Task: estimate the HSE06 result for a Hf atom (bonded to 5 O at 1.91 to 2.17 Å; 2.3 Å into the amorphous HfO2 from the SiO2/HfO2 interface nearest the channel's upper face) in a stack of HfO2/SiO2 on Si(110) (remark: one small model of the interface).
Answer: intrinsic-atomic-orbital (IAO) charge of Hf (ground state) 1.61 e